## Hf2Ge3SiN8 (#166)
SevenNet-l3i5 (machine-learned potential) results
remark: doubtful: the cell and its end members may not have kept one structure
Ge5SiN8–Hf5SiN8 mixing energy (R-3m endmembers as reference): 141.6 meV/atom

## Hf4GeSiN8 (#12)
SevenNet-l3i5 (machine-learned potential) results
remark: doubtful: the cell and its end members may not have kept one structure
Ge5SiN8–Hf5SiN8 mixing energy (R-3m endmembers as reference): 65.00 meV/atom